Simulation summary

| formula | space group | case | functional | remark | result |
|---|---|---|---|---|---|
| hexagonal Co | P6₃/mmc | phosphorus atoms randomly occupying cobalt lattice sites, 12.0 per 100 host sites, ferromagnetic initial configuration, static lattice, directionally averaged | PBEsol + Kubo-Greenwood | not checked against measurements | spin-resolved residual resistivity for spin aligned with the starting magnetization 110 μΩ·cm; spin-down residual resistivity (spin antiparallel to the initial moments) 220 μΩ·cm |
| isolated neutral Mo–Cs diatomic system | - | CM-frame energies, classical scattering off the repulsive wall of the lowest electronic state found | scalar-relativistic LDA | not checked against measurements | momentum-transfer cross section at 100 eV 5.59 Å²; momentum-transfer cross section at 300 eV 3.56 Å²; momentum-transfer cross section at 1000 eV 1.95 Å²; momentum-transfer cross section at 3000 eV 1.05 Å² |
| surface reaction SiClF₂* → SiClF* + F* on the Si-terminated PtSi(011) surface (axes b < a < c) | - | - | rev-vdW-DF2 | - | TS F···Si distance (bond cleavage) 2.35 Å; rigid-slab imaginary frequency at the first-order saddle point, given as a positive number 61 cm-1; net adsorbate charge at the transition state from Bader analysis -0.36 e; ZPE difference between transition state and initial state -0.04 eV |
| C | Fd-3m | S migration by the interstitial mechanism, path: the lowest for long-range travel, charge 0 | HSE06 | the same calculation in r2SCAN missed its lab check | lowest eigenvalue of the saddle-point elastic dipole tensor relative to the orientation-averaged ground state (positive for lattice expansion) -22.9 eV; intermediate principal value of the saddle-point elastic dipole tensor relative to the orientation-averaged ground state (positive = expansive) -11.8 eV; maximum eigenvalue of the elastic dipole difference P_saddle − ⟨P_gs⟩, with ⟨ ⟩ the average over orientations (positive = expansive) 46.5 eV |
| Si-Si bond breaking by HF in the presence of H₃O⁺ in water for silicon modeled as a Si(SiH₃)₂(OH)-SiH₃ cluster | - | extra explicit H2O: 3, etchant: 1 mol/L, preassociated, mechanism: associative | LC-ωPBE-D3(BJ)/SMD//B3LYP-D4 | this method missed its lab check; a structure keeps a stray imaginary mode | ΔG of the product complex vs. separated reactants (25 °C) -73.5 kJ/mol |
| Hf₀.₅Zr₀.₅O₂, tetragonal, S.G. P42/nmc, 6.25% of cation sites occupied by Ce | - | Hf₁₅Zr₁₅Ce₂O₆₄ SQS supercell, one configuration, matched to the polar phase's (111) plane at +2% biaxial strain, own lowest-energy orientation | r2SCAN | not checked against measurements; the tetragonal cell is distorted, and is tetragonal only on average | smallest of the three pseudocubic lattice parameters 5.116 Å; second-longest pseudocubic lattice parameter 5.149 Å; longest pseudocubic lattice parameter 5.267 Å |
| thermal ALD of Mo on Mo(110) from Mo(acac)3, then O2, then NH3 | - | doses: 10 Pa for 2 s then 100 Pa for 10 s then 100 Pa for 10 s, with 5 s purges, acac: acetylacetonate | a mean-field microkinetic model on optB88-vdW//rev-vdW-DF2 (worse than guessing on published processes) | this model missed its lab check; the precursor already loosens a ligand as it lands; the model has no sink for the precursor's carbon, so any that stays limits growth; saturation is unsure, as dense layers rebuild the surface; no growth of Mo, with solid MoO2 favoured; that may be false, as this functional puts deposition too far uphill | net GPC (Mo, 100 °C) 0.00 atoms/nm²; net GPC (Mo, 200 °C) 0.00 atoms/nm²; net GPC (Mo, 300 °C) 0.00 atoms/nm² |
| amorphous mixed oxide of indium, gallium and zinc in the atomic proportions 4:2:3 | - | O atom (neighbours Zn at 1.98 Å (which has 4 O), In at 2.06 Å (4 O), In at 2.18 Å (6 O), In at 2.20 Å (6 O); 3.22 Å from the defect) at an O vacancy (charge +1; the missing O was bonded to 3 In and 1 Zn; nearest metals Zn at 2.0 Å, In at 2.1 Å, In at 2.5 Å, In at 3.0 Å and Zn at 3.6 Å) | LAK on r2SCAN geometries | not checked against measurements; a learned potential made the glass; it may ionize in a larger cell; this form is never the stable one in HSE06 | contact hyperfine parameter for O-17 -34.8 MHz; ¹⁷O hyperfine coupling A_xx (smallest-magnitude principal value) -27.9 MHz; ¹⁷O hyperfine principal value (intermediate in magnitude) -28.3 MHz; largest-magnitude principal component of the oxygen-17 hyperfine interaction -48.2 MHz |
| polar orthorhombic (Pca21) HfO₂ with Sn on 25% of the cation sites | - | mechanically free, single SQS configuration Hf₂₄Sn₈O₆₄, uniform polarization flip, spacer layers turn polar and polar layers turn into spacers | LDA | the same calculation in r2SCAN+rVV10 missed its lab check; real films switch at far lower fields | ideal coercive field from the steepest point of the switching energy profile, forward 9.2 MV/cm; intrinsic E_c from the steepest slope of the path (backward) 9.3 MV/cm |
| cubic W | Im3̄m | Sn solute substituting for W at the 71° mixed dislocation with Burgers vector 1/2⟨111⟩, b = 1/2⟨111⟩, line direction ⟨111⟩, slip plane (110), defect spacing of 8.2 Å along the line | PBEsol | the same calculation in r2SCAN missed its lab check | defect–dislocation interaction energy, with attraction counted as positive 1.28 eV |
| Ru | P63/mmc | Ga on Ru's site at the I1 stacking fault on (0001) | PBEsol on r2SCAN geometries | not checked against measurements; the reference site may not be converged | segregation energy at the site closest to the fault plane (negative = bound) -0.305 eV |
| gaseous Ru(O)H | - | name: hydridooxoruthenium | ωB97M-V//ωB97X-D3(BJ) | - | multiplicity of the most stable spin state 4 |
| orthorhombic Si₂CN₄ | Aea2 | point defect Oᵢ | r2SCAN | this charge state isn't settled | Bader charge on O for defect charge state q = +1 -0.90 e |
| orthorhombic TaPt₃ | Pmmn | DFT-r2SCAN optimised structure, a_0 < c_0 < b_0 | PBEsol | - | G/A (ballistic) across (111) 0.482 ×10¹⁵ S/m² |
| gas-phase dissociative electron attachment e⁻ + BCl(NMe2)2 → B(NMe2)2 + Cl⁻ | - | - | PBE0-D3(BJ)//ωB97X-D3(BJ) | not checked against measurements | E_th (thermochemical, 0 K) 1.61 eV |
| clean TiN(100) | - | reaction [C4H7O]* + Ru(dmbd)(CO)3 → [C4H7O]Ru(dmbd)(CO)2* + CO (Ru(dmbd)(CO)3 = tricarbonyl(2,3-dimethylbutadiene)ruthenium) at a full inhibitor layer of butanal (bound by butanal → C4H7O* + ½ H2; 5.6 per nm²), surface cell area 1.78 nm², p = 10 Pa | transition-state theory on optB88-vdW//r2SCAN+rVV10 | not checked against measurements; a spectator ligand has slipped on or left its metal; with estimated vibrations | log10(net TOF / s⁻¹) at 150 °C, without competing reactions -30.0; log10(net TOF / s⁻¹) at 250 °C, without competing reactions -24.9; log10(net TOF / s⁻¹) at 350 °C, without competing reactions -21.4 |
| adsorbate-free Si(001)-(2×1) | - | reaction SiH2Cl2(g) → SiHCl2* + H* (dissociative adsorption) at the two atoms of one dimer (bare Si and bare Si), 2.36 nm² surface cell | HSE06-D3(BJ)//r2SCAN+rVV10 | not checked against measurements | ΔE_ads before reaction (negative if bound) -0.53 eV; E_rxn (product vs. separated reactants) -2.50 eV |
| SiI₃* → SiI₂* + I* on O-precovered Co/Si-terminated CoSi(100) (7.7 O/nm²) | - | surface cell area 1.17 nm² | harmonic transition-state theory on optB88-vdW//rev-vdW-DF2 | the same calculation in rev-vdW-DF2 missed its lab check on clean surfaces' barriers; the surface itself rearranges; the layer rearranges into a lower form than its reference; the layer rearranges into a higher form than its reference, and a lower one may exist; the layer has a lower arrangement that the search missed; the saddle has no imaginary mode on a rigid slab; may be too fast, as any rise to the separated fragments isn't counted | log10 of the backward rate constant in site⁻¹ s⁻¹ at 300 °C and unit coverages 3.1 |
| hydrogenated amorphous silicon carbonitride (SiCN:H) with 21% H (modelled as Si46N32C26H28) | - | one N2 molecule, at one cell's lowest site, centred 2.18 Å from the nearest atom of the undisturbed glass, closest contact N to H 2.21 Å, at rest | r2SCAN+rVV10 | the glass is a bond-switching model; for the intact gas, which may also react with the glass | net AIM charge on the molecule -0.08 e; intramolecular bond length 1.115 Å; maximum host-atom displacement 0.21 Å; glass strain energy 0.05 eV |
| interstitial hydrogen in amorphous indium gallium zinc oxide (In:Ga:Zn = 1:1:2) | - | - | HSE06 (relaxed in HSE06) | a learned potential made the glass; not checked against measurements; only 11 of 32 sites gave a value; in r2SCAN it would probably ionise first at some sites; a larger cell would probably lower r2SCAN's barrier at most sites | site-to-site standard deviation of the minimum single-hop barrier from metal-bound H to a hydroxyl, q = -1 0.32 eV |
| lone tantalum adatom on suspended monolayer 1H-MoSe₂ with one Mo vacancy and its entire first Se coordination shell of six atoms also vacant | - | - | rev-vdW-DF2 on r2SCAN+rVV10 geometries | the same calculation in r2SCAN+rVV10 missed its lab check; includes a lasting relaxation of the sheet; the empty opening is metastable | binding energy at the global-minimum site with respect to the free atom, positive if bound 9.77 eV; penetration transition-state energy vs. free atom -8.98 eV; energy change from an adatom on the pristine sheet to the most stable site -7.43 eV; energy change from an adatom on the pristine sheet to the transition state for crossing the sheet -6.64 eV |
| 2H-MoS₂ (P63/mmc) with 6.25% of the S atoms replaced by Br (2.3×10²¹ cm⁻³) | - | neutral dopants periodically arranged in the layered bulk, cell fixed to the undoped r2SCAN+rVV10 one, spin-orbit interaction omitted | TASK on r2SCAN+rVV10 geometries | not checked against measurements; its carriers are neither clearly free nor bound; the conduction band edge is ill-defined | lowest majority-spin CBM sublevel shift (doped minus undoped) -0.630 eV; majority-spin spectral weight of the lowest CBM sublevel 17 %; 2nd-lowest majority-spin CBM sublevel shift (doped minus undoped) -0.238 eV; spectral weight of the second-lowest level into which the conduction band edge splits (majority spin) 30 %; shift on doping of the third-lowest level into which the conduction band edge splits (majority spin) -0.115 eV; spectral weight of the third-lowest level into which the conduction band edge splits (majority spin) 25 % |
| InGaZnO₄ (amorphous, low density, 5.24 g/cm³) | - | O atom (bonded to 3 In and 1 Zn; 2.54 Å from the defect) at an O vacancy (charge 0; the missing O was bonded to 2 In and 2 Zn; nearest metals In at 1.7 Å, Zn at 1.9 Å, In at 2.1 Å, Zn at 2.1 Å and Ga at 3.4 Å) | r2SCAN | such values missed their lab check; a learned potential made the glass | ¹⁷O NMR quadrupolar coupling parameter C_Q 2.31 MHz; EFG tensor asymmetry 0.79 |
| rhombohedral Sb2Te3 | R-3m | interstitial Zn | r2SCAN+rVV10 | - | minimum Zn–Te interatomic distance in charge state +2 2.56 Å |